We ran r2SCAN+rVV10 on the N<sub>O</sub> defect in Ca<sub>6</sub>Mg<sub>2</sub>O in Fm-3m (1 in every 4 substituted) and found that its density of states within about 0.4 eV of the Fermi level is 0.743 states/eV per atom.
We ran DFT (r2SCAN) on Cd substituting for Tl in Li3Tl in Fm-3m (1 in 8) and found that its density of states within about 0.4 eV of the Fermi level is 0.360 states/eV per atom.
We ran MS-PBEl on SiCo<sub>3</sub>Ge<sub>2</sub> in P6/mmm (remark: doubtful) and found that its density of states within about 0.4 eV of the Fermi level is 0.439 states/eV per atom.
When Sc<sub>2</sub>CoAs in Amm2 is calculated with r2SCAN+rVV10, the density of states within about 0.4 eV of the Fermi level is 0.676 states/eV per atom.
We ran DFT-PBEsol on a neutral Ni-on-Si antisite in ScNi2Si in P63/mmc (32-atom cell) and found that its density of states within about 0.4 eV of the Fermi level is 0.595 states/eV per atom.
When the In<sub>Au</sub> defect (5-fold site) in La<sub>2</sub>PdAu<sub>3</sub>Ge<sub>4</sub> in P4mm (1 in every 12 substituted) is calculated with r2SCAN+SOC, the density of states within about 0.4 eV of the Fermi level is 0.356 states/eV per atom.
When the Pb<sub>Mg</sub> defect (6-fold site) in SrMg<sub>5</sub> in P6/mmm (3.33% Pb substitution) is calculated with hybrid DFT (HSE06), the density of states within about 0.4 eV of the Fermi level is 0.472 states/eV per atom.
When the Zn<sub>Ga</sub> defect in V<sub>2</sub>RhGa in I4/mmm (1 in every 8 substituted) is calculated with vdW-DF-C09, the density of states within about 0.4 eV of the Fermi level is 0.797 states/eV per atom.